Relaxed structures from a DFT study of interstitial N at the Σ5 (210)[001] symmetric tilt grain boundary in fcc Cu; one N atom per 0.14 nm² of boundary, pulled along its normal at 0 K with the lateral lattice held, 30-site bicrystal 3.6 Å across at its narrowest with boundaries 12 Å apart

They can include metastable forms, forms that only their symmetry keeps from distorting, and reference structures, such as a clean host or a free molecule. Many lattices were held, and may come from another functional. Learned potentials proposed many of the starting structures, and made any amorphous part.

A periodic cell (30 Cu and 2 N atoms), relaxed in r2SCAN with the lattice held, which leaves a tensile stress of 11.8 GPa along z:
32
Lattice="3.5824 0 0 -1.7912 4.0053 0 0 0 27.515" pbc="T T T"
N 0.899 3.757 0.057
Cu 0.896 2.306 1.381
Cu 2.688 0.67 2.106
Cu -0.895 3.087 3.079
Cu 0.896 1.519 3.841
Cu 0.896 3.981 4.726
Cu -0.895 2.412 5.593
Cu 0.896 0.842 6.43
Cu 0.896 3.273 7.299
Cu 2.688 1.702 8.131
Cu 0.897 0.131 9.004
Cu 0.897 2.597 9.888
Cu 2.688 1.031 10.639
Cu -0.894 3.44 11.643
Cu 0.897 1.802 12.349
N 0.898 0.288 13.586
Cu 0.898 3.924 13.821
Cu 0.898 1.551 15.123
Cu -0.892 3.178 15.987
Cu 2.69 0.777 16.825
Cu 0.9 2.366 17.633
Cu -0.892 3.966 18.526
Cu 2.691 1.554 19.371
Cu 0.899 3.152 20.209
Cu 0.899 0.758 21.081
Cu -0.892 2.355 21.915
Cu 0.899 3.953 22.769
Cu 0.898 1.538 23.659
Cu -0.892 3.125 24.439
Cu 2.691 0.731 25.342
Cu 0.899 2.377 26.144
Cu 0.898 0.122 27.473

A periodic cell (30 Cu and 2 N atoms), relaxed in r2SCAN with the lattice held, which leaves a tensile stress of 14.3 GPa along z:
32
Lattice="3.5824 0 0 -1.7912 4.0053 0 0 0 31.0394" pbc="T T T"
Cu -0.895 2.159 0.002
N 0.896 2.194 0.002
Cu 0.895 2.241 1.968
Cu 2.686 0.705 3.101
Cu -0.897 3.112 3.818
Cu 0.894 1.559 4.681
Cu 0.897 3.96 5.599
Cu -0.894 2.384 6.463
Cu 0.897 0.805 7.31
Cu 0.897 3.229 8.215
Cu 2.689 1.65 9.061
Cu 0.898 0.074 9.926
Cu 0.9 2.474 10.843
Cu 2.692 0.92 11.707
Cu -0.892 3.326 12.424
Cu 0.9 1.785 13.556
N 0.902 1.819 15.522
Cu 2.693 1.852 15.523
Cu 0.903 1.77 17.489
Cu -0.888 3.307 18.623
Cu 2.696 0.9 19.34
Cu 0.904 2.453 20.204
Cu 0.903 0.052 21.121
Cu 2.694 1.628 21.986
Cu 0.902 3.207 22.832
Cu 0.902 0.783 23.737
Cu -0.889 2.362 24.583
Cu 0.902 3.939 25.447
Cu 0.899 1.539 26.365
Cu -0.893 3.093 27.228
Cu 2.69 0.687 27.945
Cu 0.898 2.228 29.075

A periodic cell (30 Cu and 2 N atoms), relaxed in r2SCAN with the lattice held, which leaves a tensile stress of 17.2 GPa along z:
32
Lattice="3.5824 0 0 -1.7912 4.0053 0 0 0 30.8539" pbc="T T T"
Cu 0.904 2.966 1.637
Cu 2.694 1.441 3.03
Cu -0.89 3.828 3.738
Cu 0.903 2.269 4.644
Cu 2.696 0.669 5.581
Cu -0.887 3.094 6.467
Cu 0.904 1.516 7.349
Cu 0.904 3.934 8.265
Cu -0.887 2.352 9.153
Cu 0.904 0.771 10.038
Cu 0.907 3.204 10.988
Cu 2.697 1.621 11.807
Cu 0.905 0.016 12.729
Cu 0.906 2.408 13.628
Cu 2.694 0.826 14.832
N 0.903 1.066 15.079
Cu 0.903 1.052 17.062
Cu -0.885 2.581 18.454
Cu 2.699 0.195 19.161
Cu 0.906 1.753 20.069
Cu -0.887 3.354 21.006
Cu 2.696 0.929 21.892
Cu 0.905 2.507 22.774
Cu 0.905 0.089 23.69
Cu 2.696 1.671 24.577
Cu 0.905 3.251 25.463
Cu 0.902 0.819 26.413
Cu -0.888 2.402 27.233
Cu 2.695 0.001 28.153
Cu 0.903 1.614 29.054
Cu -0.888 3.19 30.261
N 0.904 2.953 30.508

A periodic cell (30 Cu and 2 N atoms), relaxed in PBEsol with the lattice held, which leaves a compressive stress of 7.2 GPa along z:
32
Lattice="3.5692 0 0 -1.7846 3.9905 0 0 0 24.6412" pbc="T T T"
N 0.89 3.966 -0.001
Cu 0.89 2.453 1.214
Cu 2.674 0.868 1.836
Cu -0.895 3.26 2.686
Cu 0.889 1.639 3.455
Cu 2.674 0.05 4.212
Cu -0.895 2.427 5.002
Cu 0.889 0.807 5.776
Cu 0.889 3.179 6.542
Cu 2.674 1.559 7.316
Cu -0.895 3.935 8.106
Cu 0.889 2.346 8.863
Cu 2.674 0.725 9.632
Cu -0.895 3.117 10.482
Cu 0.888 1.532 11.103
N 0.89 0.019 12.318
Cu 0.89 3.752 12.321
Cu 0.891 1.53 13.535
Cu -0.893 3.115 14.156
Cu 2.676 0.723 15.006
Cu 0.891 2.345 15.775
Cu -0.893 3.935 16.533
Cu 2.675 1.558 17.322
Cu 0.891 3.178 18.096
Cu 0.891 0.807 18.862
Cu -0.894 2.427 19.636
Cu 2.675 0.05 20.426
Cu 0.891 1.64 21.183
Cu -0.894 3.261 21.952
Cu 2.675 0.869 22.802
Cu 0.892 2.454 23.424
Cu 0.89 0.232 24.637

A periodic cell (30 Cu and 2 N atoms), relaxed in PBEsol with the lattice held, which leaves a compressive stress of 0.1 GPa along z:
32
Lattice="3.5692 0 0 -1.7846 3.9905 0 0 0 25.3805" pbc="T T T"
N 0.883 3.887 0.004
Cu 0.883 2.384 1.249
Cu 2.667 0.781 1.898
Cu -0.902 3.181 2.783
Cu 0.883 1.582 3.55
Cu 2.667 0.006 4.342
Cu -0.902 2.398 5.156
Cu 0.883 0.796 5.945
Cu 0.882 3.182 6.742
Cu 2.667 1.58 7.533
Cu -0.902 3.973 8.345
Cu 0.882 2.397 9.137
Cu 2.667 0.796 9.907
Cu -0.902 3.197 10.789
Cu 0.882 1.596 11.439
N 0.883 0.1 12.693
Cu 0.883 3.809 12.682
Cu 0.884 1.603 13.938
Cu -0.9 3.206 14.589
Cu 2.669 0.806 15.472
Cu 0.885 2.405 16.24
Cu -0.9 3.982 17.033
Cu 2.669 1.589 17.846
Cu 0.884 3.191 18.636
Cu 0.885 0.806 19.433
Cu -0.9 2.409 20.223
Cu 2.669 0.016 21.035
Cu 0.884 1.593 21.828
Cu -0.901 3.194 22.597
Cu 2.668 0.792 23.479
Cu 0.884 2.394 24.129
Cu 0.883 0.18 25.369

A periodic cell (30 Cu and 2 N atoms), relaxed in PBEsol with the lattice held, which leaves a tensile stress of 5.8 GPa along z:
32
Lattice="3.5692 0 0 -1.7846 3.9905 0 0 0 26.1197" pbc="T T T"
N 0.881 3.83 0.012
Cu 0.882 2.344 1.289
Cu 2.666 0.725 1.969
Cu -0.903 3.128 2.886
Cu 0.881 1.541 3.651
Cu 0.882 3.964 4.48
Cu -0.903 2.375 5.313
Cu 0.882 0.785 6.118
Cu 0.882 3.18 6.945
Cu 2.667 1.589 7.751
Cu 0.882 0.002 8.584
Cu 0.882 2.423 9.411
Cu 2.666 0.837 10.181
Cu -0.902 3.242 11.09
Cu 0.881 1.625 11.774
N 0.881 0.156 13.071
Cu 0.881 3.835 13.051
Cu 0.881 1.641 14.349
Cu -0.903 3.259 15.029
Cu 2.666 0.856 15.945
Cu 0.881 2.442 16.711
Cu 0.881 0.02 17.539
Cu 2.665 1.609 18.373
Cu 0.88 3.2 19.178
Cu 0.881 0.805 20.004
Cu -0.904 2.396 20.811
Cu 0.88 3.984 21.642
Cu 0.88 1.563 22.471
Cu -0.904 3.15 23.24
Cu 2.665 0.745 24.149
Cu 0.881 2.362 24.834
Cu 0.881 0.151 26.107

A periodic cell (30 Cu and 2 N atoms), relaxed in PBEsol with the lattice held, which leaves a tensile stress of 9.7 GPa along z:
32
Lattice="3.5692 0 0 -1.7846 3.9905 0 0 0 26.8589" pbc="T T T"
N 0.88 3.746 0.15
Cu 0.88 2.197 1.334
Cu 2.664 0.564 2.035
Cu -0.905 2.95 3.007
Cu 0.88 1.377 3.755
Cu 0.88 3.808 4.614
Cu -0.904 2.221 5.471
Cu 0.881 0.639 6.284
Cu 0.881 3.04 7.132
Cu 2.666 1.456 7.964
Cu -0.903 3.87 8.795
Cu 0.881 2.294 9.655
Cu 2.666 0.712 10.462
Cu -0.903 3.124 11.304
Cu 0.881 1.527 12.099
Cu 0.881 3.88 13.304
N 0.881 0.232 13.578
Cu 0.88 1.781 14.763
Cu -0.904 3.413 15.464
Cu 2.665 1.027 16.436
Cu 0.881 2.601 17.184
Cu 0.88 0.17 18.042
Cu 2.665 1.757 18.899
Cu 0.88 3.339 19.712
Cu 0.88 0.939 20.56
Cu -0.905 2.523 21.392
Cu 2.664 0.109 22.223
Cu 0.879 1.686 23.083
Cu -0.905 3.268 23.891
Cu 2.664 0.856 24.731
Cu 0.879 2.453 25.527
Cu 0.879 0.098 26.732

A periodic cell (30 Cu and 2 N atoms), relaxed in PBEsol with the lattice held, which leaves a tensile stress of 12.5 GPa along z:
32
Lattice="3.5692 0 0 -1.7846 3.9905 0 0 0 27.5982" pbc="T T T"
N 0.883 3.649 0.223
Cu 0.884 2.102 1.395
Cu 2.668 0.463 2.111
Cu -0.901 2.844 3.116
Cu 0.883 1.273 3.864
Cu 0.883 3.71 4.749
Cu -0.901 2.125 5.616
Cu 0.884 0.549 6.447
Cu 0.884 2.953 7.314
Cu 2.669 1.375 8.159
Cu -0.9 3.795 9.002
Cu 0.885 2.213 9.888
Cu 2.669 0.639 10.72
Cu -0.9 3.048 11.52
Cu 0.885 1.457 12.406
Cu 0.885 3.959 13.722
N 0.885 0.332 14.021
Cu 0.884 1.879 15.194
Cu -0.901 3.518 15.91
Cu 2.669 1.137 16.915
Cu 0.885 2.709 17.663
Cu 0.884 0.272 18.548
Cu 2.669 1.857 19.416
Cu 0.883 3.433 20.246
Cu 0.883 1.029 21.113
Cu -0.902 2.607 21.958
Cu 2.668 0.187 22.801
Cu 0.883 1.77 23.687
Cu -0.902 3.343 24.518
Cu 2.667 0.934 25.32
Cu 0.883 2.525 26.206
Cu 0.883 0.022 27.522

A periodic cell (30 Cu and 2 N atoms), relaxed in PBEsol with the lattice held, which leaves a tensile stress of 11.4 GPa along z:
32
Lattice="3.5692 0 0 -1.7846 3.9905 0 0 0 28.3374" pbc="T T T"
N 0.886 2.996 0.35
Cu -0.898 3.164 0.437
Cu 0.885 1.474 1.564
Cu 0.886 3.864 2.297
Cu -0.9 2.271 3.241
Cu 0.883 0.689 4.03
Cu 0.885 3.12 4.897
Cu 2.669 1.541 5.741
Cu -0.899 3.951 6.584
Cu 0.885 2.368 7.445
Cu 2.669 0.794 8.272
Cu -0.9 3.211 9.116
Cu 0.885 1.612 9.998
Cu 2.67 0.055 10.847
Cu -0.9 2.458 11.561
Cu 0.884 0.917 12.572
N 0.886 0.977 14.52
Cu 2.67 0.809 14.602
Cu 0.887 2.5 15.732
Cu 0.886 0.112 16.465
Cu 2.671 1.703 17.41
Cu 0.888 3.287 18.198
Cu 0.887 0.854 19.065
Cu -0.897 2.433 19.909
Cu 2.671 0.023 20.752
Cu 0.887 1.606 21.613
Cu -0.897 3.179 22.44
Cu 2.672 0.762 23.284
Cu 0.887 2.36 24.166
Cu -0.898 3.917 25.016
Cu 2.672 1.515 25.729
Cu 0.888 3.056 26.742

A periodic cell (30 Cu and 2 N atoms), relaxed in PBEsol with the lattice held, which leaves a tensile stress of 14.1 GPa along z:
32
Lattice="3.5692 0 0 -1.7846 3.9905 0 0 0 29.0767" pbc="T T T"
N 0.882 2.99 0.352
Cu -0.903 3.172 0.506
Cu 0.88 1.504 1.626
Cu 0.881 3.885 2.383
Cu -0.905 2.292 3.343
Cu 0.879 0.709 4.137
Cu 0.88 3.139 5.033
Cu 2.665 1.562 5.889
Cu -0.904 3.974 6.748
Cu 0.881 2.391 7.629
Cu 2.665 0.819 8.474
Cu -0.904 3.236 9.33
Cu 0.881 1.637 10.237
Cu 2.666 0.087 11.103
Cu -0.904 2.482 11.808
Cu 0.881 0.938 12.927
N 0.884 0.979 14.89
Cu 2.668 0.796 15.039
Cu 0.885 2.466 16.163
Cu 0.884 0.084 16.919
Cu 2.67 1.678 17.881
Cu 0.886 3.261 18.673
Cu 0.885 0.83 19.57
Cu -0.9 2.407 20.427
Cu 0.883 3.986 21.286
Cu 0.884 1.577 22.166
Cu -0.901 3.15 23.012
Cu 2.669 0.733 23.868
Cu 0.884 2.331 24.775
Cu -0.902 3.882 25.641
Cu 2.668 1.487 26.346
Cu 0.883 3.03 27.466

A periodic cell (30 Cu and 2 N atoms), relaxed in PBEsol with the lattice held, which leaves a tensile stress of 16.1 GPa along z:
32
Lattice="3.5692 0 0 -1.7846 3.9905 0 0 0 29.8159" pbc="T T T"
N 0.879 2.974 0.349
Cu -0.905 3.174 0.568
Cu 0.878 1.541 1.693
Cu 0.879 3.921 2.494
Cu -0.907 2.327 3.448
Cu 0.877 0.743 4.253
Cu 0.879 3.171 5.173
Cu 2.663 1.593 6.042
Cu 0.879 0.015 6.915
Cu 0.879 2.423 7.811
Cu 2.663 0.85 8.674
Cu -0.906 3.266 9.543
Cu 0.879 1.669 10.464
Cu 2.664 0.119 11.35
Cu -0.906 2.505 12.053
Cu 0.878 0.96 13.286
N 0.879 0.99 15.256
Cu 2.664 0.791 15.477
Cu 0.881 2.424 16.6
Cu 0.88 0.043 17.401
Cu 2.666 1.638 18.355
Cu 0.882 3.221 19.16
Cu 0.881 0.794 20.08
Cu -0.904 2.371 20.949
Cu 0.88 3.949 21.822
Cu 0.88 1.541 22.718
Cu -0.904 3.114 23.581
Cu 2.666 0.698 24.451
Cu 0.88 2.295 25.372
Cu -0.905 3.845 26.257
Cu 2.664 1.459 26.96
Cu 0.88 3.003 28.193

A periodic cell (30 Cu and 2 N atoms), relaxed in PBEsol with the lattice held, which leaves a tensile stress of 17.4 GPa along z:
32
Lattice="3.5692 0 0 -1.7846 3.9905 0 0 0 30.5551" pbc="T T T"
N 0.875 2.941 0.325
Cu -0.909 3.158 0.599
Cu 0.874 1.601 1.772
Cu 0.875 3.986 2.648
Cu -0.911 2.389 3.564
Cu 0.873 0.807 4.388
Cu 0.875 3.228 5.322
Cu 2.66 1.651 6.204
Cu 0.876 0.073 7.084
Cu 0.876 2.48 7.993
Cu 2.66 0.904 8.868
Cu -0.91 3.319 9.751
Cu 0.876 1.722 10.675
Cu 2.662 0.168 11.579
Cu -0.908 2.547 12.288
Cu 0.877 1.003 13.635
N 0.879 1.021 15.603
Cu 2.664 0.805 15.876
Cu 0.881 2.36 17.051
Cu -0.905 3.966 17.927
Cu 2.666 1.572 18.842
Cu 0.882 3.153 19.667
Cu 0.88 0.733 20.601
Cu -0.905 2.309 21.481
Cu 0.879 3.888 22.363
Cu 0.88 1.481 23.271
Cu -0.905 3.057 24.147
Cu 2.665 0.642 25.029
Cu 0.879 2.238 25.953
Cu -0.907 3.791 26.856
Cu 2.663 1.412 27.565
Cu 0.877 2.958 28.912
